Calculated properties

crystal & case & method & remark & O K-edge absorption cross section at the 1st of 3 peaks [Mb] & O K-edge absorption cross section at the 2nd of 3 peaks [Mb] & maximum cross-section of the 3rd of 3 peaks in the O K-edge absorption spectrum [Mb] \\
\hline
a-InGaZnO4 obtained at a quenching rate of 270 K ps⁻¹ & O atom (of a hydroxyl; neighbours Ga at 1.92 Å (which has 4 O), Zn at 2.17 Å (4 O), In at 2.19 Å (6 O); H at 0.989 Å; 0.99 Å from the defect) at interstitial H (charge +1; as a hydroxyl; nearest metals Ga at 2.4 Å, Zn at 2.6 Å, Ga at 2.6 Å, In at 2.7 Å and In at 2.7 Å), broadened by 1 eV, energy scale aligned to the experimental peak of ZnO & r2SCAN with half a core hole & not checked against measurements; a learned potential made the glass & 0.96 & 1.18 & 0.61 \\